Simulation summary

Q: What does PBE give for the ScB2N3 (110) surface [C2/m, #12] (film 7.6 angstroms in thickness)?
A: The γ_surf is 1.20 J/m^2.

Q: What does WC give for a phosphorus-on-nitrogen substitution (site 2 of 2) in HfWN [P31m, #157] (1/9 substitution) (remark: doubtful: it includes the strain energy of another functional's geometry)?
A: The ΔE_sub is 2.98 eV.

Task: estimate the PBEsol result for a (001)-oriented slab of tantalum carbide (approximately 9 Å thick, with Zr on the outermost Ta sites).
Answer: mean nearest-neighbor separation 2.214 Å, out-of-plane distance between the outermost atoms 6.757 Å and nearest-neighbor distance between a substituted site and the rest of the film 2.207 Å

Q: What does r2SCAN give for CaMn2PAs [P3m1] (remark: doubtful: it includes the strain energy of another functional's geometry)?
A: The formation energy from the elements is -0.61 eV/atom.

Q: What does PBE+D3(BJ) give for an ultrathin sheet of ordered GaTe0.5Se0.5 [R3m, #160] (2L) (remark: doubtful)?
A: The CBM depth below vacuum is 3.89 eV.

Q: What does LAK give for Si8C7Ge [Pm]?
A: The electronic DOS in a window of about ±0.4 eV centered on the Fermi energy is 0.058 states/eV per atom.

Task: estimate the rVV10 result for an ultrathin sheet of MnFePBr [Pmm2, #25] (1 ML).
Answer: cleavage energy Ecl 0.54 J/m^2

Q: What does PBEsol give for Al5InGa2N6As2 [Imm2, #44]?
A: The formation energy from the elements is -0.64 eV/atom.